rhombohedral SrMg$_{2}$P$_{2}$O$_{8}$ in R$\bar{3}$, rhombohedral by DFT-r2SCAN → calculated band gap 6.40 eV
PtAgCu6 in P4/mmm by DFT-PBEsol (remark: doubtful) → density of states within about 0.2 eV of the Fermi level 0.290 states/eV per atom
rhombohedral H$_{6}$VO$_{3}$F$_{3}$ in R3m, rhombohedral by DFT-PBEsol (remark: doubtful) → lattice constant a 7.074 Å, lattice constant c 8.460 Å
orthorhombic Mn$_{2}$CoPd$_{3}$ in Cmmm, orthorhombic by SevenNet-l3i5 (machine-learned potential) (remark: without LO-TO splitting) → highest zone-center phonon 206 cm⁻¹
tetragonal Hf$_{2}$Ir$_{2}$CoNiAl$_{2}$ in P$\bar{4}$m2, tetragonal, +2% strain applied along the [100] axis by SevenNet-l3i5 (machine-learned potential) → volume 15.1 Å³ per atom
Ca2OsBiO6 in R-3 by DFT (LDA) → magnetic moment 0.26 μB per atom
tetragonal MgNa$_{2}$SnS$_{4}$ in I$\bar{4}$, tetragonal by PET-OMat-S (machine-learned potential) (remark: doubtful: it relaxed to a cell whose proportions differ from the given one's by over 8%) → volume 26.7 Å³ per atom
rhombohedral PdAu$_{2}$Zn$_{2}$ in R$\bar{3}$m, rhombohedral by PBEsol+SOC → density of states within about 0.2 eV of the Fermi level 0.233 states/eV per atom
cubic HfPtNi$_{4}$ in F$\bar{4}$3m, cubic, under +2.25% shear between [001] and [110] by DFT-PBEsol → density of states within about 0.2 eV of the Fermi level 1.005 states/eV per atom, energy relative to the unstrained cell 2.215 meV/atom, shear stress 2.557 GPa
LaTiFe2Ge2 in P-3m1 by DFT-PBEsol → density of states within about 0.2 eV of the Fermi level 0.674 states/eV per atom
rhombohedral CuInSn$_{2}$O$_{6}$ in R3, rhombohedral by MACE-MPA-0 (machine-learned potential) → volume 12.8 Å³ per atom
trigonal LaSiNbO$_{6}$ in P$\bar{3}$1c, trigonal by DFT-PBEsol → bulk modulus 161 GPa
tetragonal MnPd in P4/mmm, tetragonal by DFT (LDA) → density of states within about 0.4 eV of the Fermi level 0.770 states/eV per atom, largest spin moment on one atom 3.213 μB, magnetocrystalline anisotropy (positive for an easy axis) -0.193 meV/atom, magnetocrystalline anisotropy per volume (positive for an easy axis) -2.330 MJ/m³, orbital moment of the most magnetic element 0.026 μB; vs lab value: MnPd (CuAuI type, P4/mmm): ordered moment 4.4 μB (for Mn, 298 K, neutron diffraction)
tetragonal CsNaZn$_{2}$P$_{2}$ in P4mm, tetragonal by mTASK → hole mass (harmonic mean over directions) 0.546 m_e
tetragonal Ni$_{3}$Pt$_{5}$Si$_{4}$ in I$\bar{4}$2m, tetragonal, ordering with I$\bar{4}$2m symmetry, 42% of pairs unlike by DFT (LDA) → volume 13.9 Å³ per atom
monoclinic V$_{7}$Mo$_{2}$ in C2/m, monoclinic by DFT (LDA) → density of states within about 0.2 eV of the Fermi level 1.366 states/eV per atom
Mg2Y2Rh4SnSi3 in P-1, P-1 order with 42% unlike pairs by DFT-r2SCAN → formation energy -0.87 eV per atom
CsCl-type CsBr in Pm-3m by DFT-PBEsol → volume 38.3 Å³ per atom
SnPtS3Se in Pm by vdW-DF-cx → electron effective mass 0.51 electron masses
tetragonal HfTa$_{2}$WO$_{10}$ in P4, tetragonal, at a pressure of 10 GPa by DFT-HSE06 → onset of strong absorption (10 per μm) 5.253 eV, reflectance at 589 nm 12.75 %, refractive index at 589 nm 2.111, extinction coefficient at 589 nm 0.000, refractive index at 193 nm 2.527
2H-LiTaS$_{2}$, -1.5% [1$\bar{1}$00] uniaxial strain, lateral dimensions fixed by DFT-PBEsol (remark: doubtful) → electron effective mass 0.45 electron masses
tetragonal TlLiZnS$_{2}$ in I$\bar{4}$m2, tetragonal by SCAN+rVV10 → volume 20.2 Å³ per atom
monoclinic Sb$_{2}$STe$_{2}$ in P2/m, monoclinic, +2% strain applied along the [010] axis by HSE06+D3 → onset of strong absorption (10 per μm) 1.194 eV, reflectance at 589 nm 56.71 %, refractive index at 589 nm 5.249, extinction coefficient at 589 nm 3.074, refractive index at 193 nm 1.091, extinction coefficient at 193 nm 1.746
U2Cu4Bi5 in I4/mmm by DFT-r2SCAN (remark: not the ground state) → magnetic moment 0.47 μB per atom
InGa2AlP2N2 in P2, -2% uniaxial strain along [010] by DFT-r2SCAN → volume 16.3 Å³ per atom
AlInB8P6Sb4 in Pm, +1% uniaxial strain along [010] by DFT-HSE06 → longest distance from Sb to its first shell of neighbours 2.256 Å, mean transverse strain -0.151 %
rhombohedral Ag$_{2}$FeSe$_{2}$O$_{6}$ in R$\bar{3}$m, rhombohedral by OFR2 (remark: not the ground state) → magnetic moment 0.36 μB per atom
MgRh6Pt in C2/m, at 5 GPa by MACE-MPA-0 (machine-learned potential) → volume 14.1 Å³ per atom
monoclinic NbZrSe$_{2}$Te$_{2}$ in Cm, monoclinic by HSE06+D3(BJ) (remark: doubtful: it includes the strain energy of another functional's geometry) → formation energy -0.95 eV per atom
monoclinic Li$_{2}$HgSiSSe$_{3}$ in Cm, monoclinic by DFT-HSE06 → calculated smallest direct gap 2.468 eV, median energy of the optical transitions 6.689 eV
monoclinic HfMo$_{2}$Se$_{4}$Te$_{2}$ in Cm, monoclinic by DFT-r2SCAN → density of states within about 0.2 eV of the Fermi level 0.439 states/eV per atom
monoclinic CuSnO$_{2}$ in C2/m, monoclinic, -4.5% (010) biaxial strain, out-of-plane dimension fixed by PBEsol+DMFT → largest lasting moment of a d shell in the paramagnet 0.828 μB, largest instantaneous moment of a d shell 0.933 μB